First-principles data

Sr3CaPt4Ga2 in C2
functional: r²SCAN
formation energy: -0.94 eV/atom